With HISS, we obtain for Co2SiZn2 in P-3m1, no. 164 a bulk modulus of 165 GPa. With PBEsol, we obtain for CsI3Pd in C2/m, no. 12 a bulk modulus of 9 GPa.